rSCAN predicts that monoclinic GaAl3NPAs2 in Cm (remark: doubtful: it includes the strain energy of another functional's geometry) has a formation energy of -0.67 eV atom⁻¹.
r2SCAN+D3(BJ) gives a sheet of NbS3-I in P-1 (1 layer) an electron affinity χ of 4.40 eV.
PBEsol predicts that monoclinic ZnCdMg2S3Te in Pm has a bulk modulus of 56 GPa.
r2SCAN gives a rhombohedral Ni2Co2Fe(10-11) slab in R-3m (8.5 Å film) a work function φ of 4.60 eV.